{"compound": "gaseous Rh(iPr-amd)(CO)2", "system": "name: dicarbonyl(N,N'-diisopropylacetamidinato)rhodium", "method": "G0W0@ωB97X-D3(BJ)//ωB97X-D3(BJ)", "remark": "not checked against measurements", "EB of occupied level 31 (numbered from the HOMO, degenerate levels grouped) [eV]": 34.5}
{"compound": "β-ZrF4 (-111) surface", "system": "ligand transfer F* + B(CH3)3 → CH3* + BF(CH3)2, which hands CH3 to a top Zr atom (originally bonded to 6 F), simulation cell with a 1.80 nm² cross-section parallel to the surface", "method": "r2SCAN+rVV10", "remark": "this method missed its lab check on barriers; a lower path may exist", "barrier height measured from the adsorbed state [eV]": 0.97, "transition-state energy relative to the separated reactants [eV]": 0.61, "Ea,rev (from the adsorbed products) [eV]": 0.26, "maximum energy climb along the path through desorption, from any state to a later one [eV]": 1.21}
{"compound": "amorphous indium zinc oxide with an atomic In:Zn ratio of 1:1", "system": "In atom (bonded to 6 O at 2.10 to 2.34 Å), defect-free, melt-quenched sample 6", "method": "LAK on r2SCAN geometries", "remark": "such values missed their lab check, which had only other elements; a learned potential made the glass", "C_Q(¹¹⁵In) [MHz]": -264}
{"compound": "rutile SnO2", "space_group": "P42/mnm", "system": "Rh on Sn's site, charge +1, spin 1, about D2h symmetry, nucleus: Sn with 6 O at 2.06 to 2.07 Å, 4.77 Å from the atom with the most spin, mean of 4 alike", "method": "PBEsol on HSE06 geometries", "net unpaired spin inside the atomic Voronoi polyhedron [electrons]": 0.000}
{"compound": "Ga on Hf's site near the interface of amorphous HfO2 on amorphous InGaZn4O7", "system": "0.4 Å into the amorphous HfO2 from interface 2, at a site bonded to 7 O", "method": "HISS", "remark": "one site in one model; a metastable level in HSE06; the same calculation in HSE06 missed its lab check", "E(0/-1) − EV, with EV of amorphous InGaZn4O7 [eV]": 1.60}
{"compound": "amorphous Ga-Zn oxide (Ga:Zn = 1:5)", "system": "Zn atom (bonded to 4 O; 3.93 Å from the defect) at interstitial H (charge -1; as a hydroxyl; nearest metals Zn at 2.4 Å, Zn at 2.5 Å, Zn at 2.5 Å, Zn at 2.6 Å and Ga at 2.8 Å)", "method": "r2SCAN", "remark": "not checked against measurements; a learned potential made the glass; metals trap two of the electrons, and in HSE06 such forms are almost never as stable as charge +1; includes a lasting rearrangement of the glass; without the cell's charged background, about 0.2 eV higher per unit of positive charge; with the core hole its sign may differ", "initial-state Zn 1s core-level shift (CLS) from the mean Zn binding energy in the defect-free film [eV]": -0.06, "initial-state ΔBE(Zn 1s) vs. the same atom without the defect [eV]": -0.28}
{"compound": "bare m-HfO2(-111) surface", "system": "C atom (in C9H17N2Zr; bonded to H, 2 C and Zr; one of 5 alike) of the adsorbed product of the step ZrCp(NMe2)3 → Zr(C5H5)(NMe2)2* + NMe2*, surface concentration Γ = 0.76 nm⁻²", "method": "HSE06 ΔSCF on r2SCAN+rVV10 geometries", "remark": "not checked against measurements; the product may have lower forms", "C 1s XPS binding-energy shift vs. the C with H, 2 C and Zr neighbors in gas-phase CpZr(NMe2)3 [eV]": 0.37}
{"compound": "m-ZrO2", "system": "N–Ge defect pair (NO–GeZr), lowest-energy structure taken separately for each charge", "method": "HSE06", "remark": "not checked against measurements", "lowest eigenvalue of the elastic dipole tensor in charge state +1, with the Fermi level at the VBM (positive for lattice expansion) [eV]": -4.6, "P2 (principal elastic dipole components ordered P1 ≤ P2 ≤ P3, positive = expansive), q = +1, EF = E_VBM [eV]": -2.1, "largest principal value of the elastic dipole tensor in charge state +1 with the Fermi level at the VBM (positive for lattice expansion) [eV]": 2.7}
{"compound": "SiO2 on 4H-SiC(0001) and (000-1) (model 3)", "system": "added P atom (bonded to 3 C at 1.80 to 1.83 Å; 0.8 Å into the 4H-SiC from the interface at the Si face (0001) of 4H-SiC) at a Si dangling bond (backed by three C) with P in place of the Si (charge +1; spin moment 1 μB; 0.8 Å into the 4H-SiC from the interface at the Si face (0001) of 4H-SiC) in a stack", "method": "HSE06", "remark": "one small model of the interface", "P IAO charge (ground state) [e]": 0.96}
{"compound": "the reaction CH3CH2C* → CH3CHC* + H* on Ir(100)", "method": "r2SCAN+rVV10//rev-vdW-DF2", "remark": "the same calculation in rev-vdW-DF2 missed its lab check", "energy barrier for the surface reaction from the adsorbed initial state [eV]": 0.66}
{"compound": "GaN", "system": "Mg–Ge defect pair (MgGa–GeGa), defect charge 0, C1 point symmetry", "method": "r2SCAN", "average distance between the defect Mg atom and 4 neighboring N atoms [Å]": 2.036, "total spin moment m_spin [μ_B]": 0}
{"compound": "amorphous mixed oxide of indium, gallium and zinc in the atomic proportions 1:2:1", "system": "O atom (bonded to 2 In and 2 Ga at 1.89 to 2.34 Å), defect-free, melt-quenched sample 6", "method": "r2SCAN with semicore states", "remark": "such values missed their lab check; a learned potential made the glass", "¹⁷O QCC (C_Q) [MHz]": -2.76}
{"compound": "interstitial-type O defect near the boundary of non-crystalline Al2O3 on non-crystalline SiO2", "system": "host: amorphous Al2O3, depth from interface 1: 2.6 Å, coordination at charge +1: 1 Al + 1 Si, at charge -2: 1 Al + 1 Si", "method": "HISS", "remark": "one site in one model; includes a wider rearrangement of the stack; the defect moves or rebonds away from this site; not converged with the cell's size; an unsure charge correction; its depth differs with its charge; the same calculation in HSE06 missed its lab check", "E(-1/-2) − EV, with EV of amorphous Al2O3 [eV]": 1.72}
{"compound": "HfSi2", "space_group": "Cmcm, orthorhombic", "system": "freestanding 0.82-nm-diameter nanowire oriented along the [001] direction, 12 atoms per unit cell, composition Hf4Si8", "method": "r2SCAN", "remark": "not checked against measurements; magnetic here, unlike the bulk, perhaps spuriously", "E − E_bulk per atom at 0 K [eV per atom]": 1.027, "excess energy per unit nominal surface area at 0 K [J/m²]": 2.10}
{"compound": "clean (11-20) face of InN", "system": "reaction In(CH3)3(g) → In(CH3)2* + CH3* (dissociative adsorption; In(CH3)2 goes to the N atom and CH3 to the In atom) at two bonded surface atoms (bare In and bare N), cell cross-section 1.40 nm² parallel to the surface", "method": "HSE06-D3(BJ)//r2SCAN+rVV10", "remark": "not checked against measurements", "ΔE_rxn from the separated reactants to the product [eV]": -2.33}
{"compound": "amorphous indium gallium oxide with an atomic In:Ga ratio of 1:1", "system": "In atom (bonded to 5 O; to 6 O without the defect; 3.82 Å from the defect) at an O vacancy holding one H (charge +1; as H on metal; the missing O was bonded to 3 In and 1 Ga; nearest metals In at 2.0 Å, In at 2.1 Å, Ga at 2.4 Å, In at 2.6 Å and In at 3.8 Å)", "method": "LAK on r2SCAN geometries", "remark": "such values missed their lab check, which had only other elements; a learned potential made the glass", "C_Q(¹¹⁵In) [MHz]": 348}
{"compound": "otherwise uncovered (110) surface of GaAs", "system": "reaction C2H5* + H* → C2H6(g) (recombinative desorption) at two top atoms that face each other across a trough (Ga-C2H5 and As-H), cell cross-section 1.35 nm² parallel to the surface", "method": "transition-state theory on RPBE//r2SCAN+rVV10", "remark": "r2SCAN+rVV10 missed its lab check on barriers", "log k (base 10, s⁻¹), 400 °C": 4.9, "log k (base 10, s⁻¹), 550 °C": 6.3, "log k (base 10, s⁻¹), 700 °C": 7.3}
{"compound": "reaction SiH3N(CH3)2* → N(CH3)2* + SiH3* on Si-terminated PtSi(011) (axes b < a < c) precovered with 15.8 Si per nm²", "system": "1.58 nm² of surface per periodic cell", "method": "rev-vdW-DF2", "remark": "the surface itself rearranges; the search may have missed a lower arrangement of the layer; DFT didn't follow the whole path", "N-Si bond length in the transition state (breaking bond) [Å]": 1.91, "absolute value of the transition-state imaginary frequency, frozen slab [1/cm]": 75, "net Bader charge on the adsorbate in the activated complex [e]": -0.18, "zero-point energy contribution to the forward activation barrier [eV]": -0.02}
{"compound": "clean W(110) surface", "system": "band of the W-O stretch of O bonded to C and two W (mixed with the skeletal bend at C bonded to O, Ru and three W; one mode per cell) at the reacting site after the step Ru(dmbd)(CO)3 → Ru(dmbd)(CO)2* + CO* (dmbd = 2,3-dimethylbutadiene), cell covering 1.1 square nanometres", "method": "PBEsol", "remark": "not checked against measurements; the product may have lower forms", "per-cell infrared absorption intensity for light polarized normal to the surface [km/mol]": 0.0}
{"compound": "hydrogen-terminated silicon (111) surface (one H per topmost atom) after uptake of 5.2 HF per square nanometer", "system": "recoil ejection of H from the surface, momentum imparted along the outward normal to H lying 1.44 Å below the uppermost atom and held to the surface by 1 H-Si bond, 1.15 nm² surface cell at 0 K", "method": "r2SCAN", "length of the H-Si bond anchoring it to the surface prior to recoil [Å]": 1.48, "q_Bader of the kicked H (before the kick) [e]": -0.60}
{"compound": "the reaction SiH2Cl2* → SiHCl2* + H* on Si-terminated IrSi(011) (axes b < a < c) precovered with 8.9 Cl per nm²", "system": "1.57 nm² cell", "method": "rev-vdW-DF2", "remark": "not checked against measurements; the layer rearranges into a higher form than its reference, and a lower one may exist; an adsorbed state may be short-lived", "reaction energy for separately adsorbed reactants and products [eV]": -0.70}
{"compound": "TiSi2", "space_group": "Fddd, orthorhombic", "system": "Mg randomly substituted for Ti, c = 2.9/100 per lattice site, or 9% relative to Ti sites only", "method": "PBEsol", "r.m.s. atomic displacement √⟨u²⟩ relative to the lattice sites [Å]": 0.05, "ε_max, largest principal strain against the volume-matched perfect crystal, in any cell, ±2 pp [%]": 0.3}
{"compound": "AlH3/D0_23-ZrAl3(110) (Al-terminated)", "method": "detailed balance with unit sticking on RPBE//rev-vdW-DF2", "remark": "the same calculation in rev-vdW-DF2 missed its lab check on binding energies", "log10 of the desorption rate constant in s⁻¹ at 200 °C": -2.1, "log10 of the desorption rate constant in s⁻¹ at 300 °C": 1.1, "log10 of the desorption rate constant in s⁻¹ at 400 °C": 3.3}
{"compound": "hydrogen interstitial defect in amorphous In-Hf-Zn oxide of metal composition In:Hf:Zn = 3:1:2", "system": "S4 (145-atom structural model)", "method": "HSE06", "remark": "a learned potential made the glass; the activation energy is too high, to judge by measurements on In-Ga-Zn oxides", "long-range migration enthalpy Em from the ground-state site, q = +1 [eV]": 1.26}
{"compound": "HfZrO4", "space_group": "Pc, monoclinic", "system": "Sc–Al defect pair (ScHf–AlZr), polar orthorhombic phase, Hf and Zr in alternate (001) planes, charge -1, spin 1/2, about C1 symmetry, nucleus: Hf with 7 O at 2.02 to 2.28 Å, 3.22 Å from the atom with the most spin", "method": "r2SCAN on HSE06 geometries", "remark": "this charge is never the stable one; the isotropic part lacks core polarization", "Hf-177 isotropic HFCC [MHz]": -2.37, "dipolar ¹⁷⁷Hf hyperfine coupling constant T (A∥ = a_iso + 2T) [MHz]": 0.07}
{"compound": "reaction ZrCpCl3(g) + 2 SiH4(g) → ZrSi2(s) + CpH(g) + 2 H2(g) + 3 HCl(g)", "method": "RPBE//rev-vdW-DF2", "remark": "this method missed its lab check, putting depositions too far uphill", "reaction energy from total electronic energies [eV]": 3.39, "free energy of reaction, ΔGr, at 200 °C and a partial pressure of 1 bar for each gas [eV]": 1.67, "free energy of reaction, ΔGr, at 300 °C and a partial pressure of 1 bar for each gas [eV]": 1.33, "free energy of reaction, ΔGr, at 400 °C and a partial pressure of 1 bar for each gas [eV]": 0.99}
{"compound": "gas-phase reaction Cu(acac)2 + SiCl4 → Cu(acac)Cl + SiCl3OC(CH3)(CHC(CH3)(O))", "system": "acac: acetylacetonate", "method": "PW6B95-D3(BJ)//ωB97X-D3(BJ)", "remark": "not checked against measurements", "transition-state enthalpy at 298 K relative to the separated reactants, doublet path, step 1 of 2 [kJ mol⁻¹]": 37.9}
{"compound": "ferroelectric Pca2_1 HfO2(001) film sandwiched between Ti-terminated TiN(111) electrodes under short-circuit conditions", "system": "8 cation planes thick, rock-salt TiN strained to fit the film, abrupt single-domain model, polarization counted from cubic fluorite, with 1/2 O added for each outermost cation at its top interface, at the top electrode", "method": "spin-polarized r2SCAN+rVV10 on geometries relaxed without spin", "remark": "the same calculation in r2SCAN+rVV10 missed its lab check; includes any change in the interface's bonding", "ferroelectric modulation of the electron barrier height (polarisation away from minus towards the electrode) [eV]": 0.11}
{"compound": "(2×1) Ge(100) with one chlorine atom chemisorbed on each atom of the surface dimers", "system": "etch step (*Ge)2GeCl2 + H2O(g) → (*Ge)GeCl2(OH) + *GeH (H2O breaking the Ge-Ge back bond; once the site has reacted with 1 Cl2), computational cell spanning 1.28 nm² in the surface plane", "method": "r2SCAN+rVV10", "remark": "not checked against measurements; includes the strain of a crowded layer", "adsorption energy E_ads before reaction (negative = exothermic) [eV]": -0.46, "reaction energy ΔEr (product relative to isolated reactants) [eV]": -0.55}
{"compound": "4H-SiC", "system": "C–Mg defect pair (C_i–Mg_Si), 4H polytype, charge +1, spin 1/2, on the quasi-cubic site of Si, about Cs symmetry, nucleus: Si with 4 C at 1.88 to 1.91 Å, 2.39 Å from the atom with the most spin", "method": "HSE06", "remark": "the isotropic part lacks core polarization", "eigenvalue of A(²⁹Si) closest to zero [MHz]": -54.1, "²⁹Si A-tensor principal component of second-largest magnitude [MHz]": -56.4, "²⁹Si HF tensor principal value Aii (largest in magnitude) [MHz]": -67.8}
{"compound": "Mn_4/CoSi2(111) (bare, Si-Co-Si-terminated)", "system": "lowest-energy structure found, unreacted with the surface", "method": "r2SCAN+rVV10", "remark": "this method missed its lab check; the flat form isn't level", "binding energy per atom relative to isolated adatoms (positive = bound) [eV]": -0.64, "average binding energy per atom of the supported cluster, free-atom reference (positive = bound) [eV]": 3.91, "binding energy relative to separate adsorbed clusters of 2 and 2 atoms (positive if bound) [eV]": 0.38}
{"compound": "an O vacancy with added N near the interface of amorphous HfO2 on amorphous In2O3", "system": "2.0 Å into the amorphous HfO2 from interface 1", "method": "HSE06", "remark": "one site in one model; the passivant doesn't stay bonded at the defect; the defect moves or rebonds away from this site; includes a wider rearrangement of the stack; this method missed its lab check", "E(+5/+4) − EV, with EV of amorphous In2O3 [eV]": 1.12}